Simulation summary

| compound | space group | case | theory | remark | result |
|---|---|---|---|---|---|
| orthorhombic Ga5ZnHf2 | Cmmm | - | HSE06 | - | mean density of states in a window of roughly ±0.4 eV centred on EF 0.343 states/eV per atom; highest phonon frequency at q = 0 for the cell used in the calculation 227.2 cm-1 |
| Mg4Nb2PdAu5 | I4/mmm | - | PBEsol | - | mean density of states in a window of roughly ±0.4 eV centred on EF 0.473 states/eV per atom; Hill-averaged shear modulus GH 48.30 GPa; VRH Young's modulus 128.1 GPa; highest phonon frequency at q = 0 for the cell used in the calculation 308.1 cm-1; mixing enthalpy with respect to P4/mmm Mg2NbPd3 and P4/mmm Mg2NbAu3 1.291 meV/atom; νH 0.326 |
| WMo2O8 | P-3m1 | -1.5% biaxial strain in the (0001) plane | r2SCAN+rVV10 | - | mean density of states in a window of roughly ±0.4 eV centred on EF 0.256 states/eV per atom; strain energy Es 3.145 meV/atom; average in-plane stress (tensile positive) -2.219 GPa |
| cubic Cd2Pt | Fm-3m | - | r2SCAN+SOC | doubtful | mean density of states in a window of roughly ±0.4 eV centred on EF 0.342 states/eV per atom |
| Mg3Pd6Ag2Au | C2/m | - | HSE06 | - | mean density of states in a window of roughly ±0.4 eV centred on EF 0.213 states/eV per atom |
| monoclinic NbLuSe4 | C2/c | - | rev-vdW-DF2 | - | mean density of states in a window of roughly ±0.4 eV centred on EF 0.173 states/eV per atom |
| tetragonal InCu2O4 | I4_1/a | - | BEEF-vdW | - | mean density of states in a window of roughly ±0.4 eV centred on EF 0.415 states/eV per atom; spin polarization P close to the Fermi level 24.81 %; largest local magnetic moment (spin contribution) 0.166 μ_B |
| monoclinic Al2InN2P | Cm | - | r2SCAN | - | mean density of states in a window of roughly ±0.4 eV centred on EF 0.058 states/eV per atom |
| Cu3Au-type SnPt3 | - | - | r2SCAN+SOC | - | mean density of states in a window of roughly ±0.4 eV centred on EF 0.332 states/eV per atom |
| tetragonal AlZnIr2 | I4/mmm | - | HISS | - | mean density of states in a window of roughly ±0.4 eV centred on EF 0.182 states/eV per atom |
| tetragonal Pb7Pd5 | I4mm | - | r2SCAN | - | mean density of states in a window of roughly ±0.4 eV centred on EF 0.441 states/eV per atom |
| tetragonal Ni4Sr3BaSi4 | I4mm | under 4 GPa pressure | r2SCAN | - | mean density of states in a window of roughly ±0.4 eV centred on EF 0.659 states/eV per atom |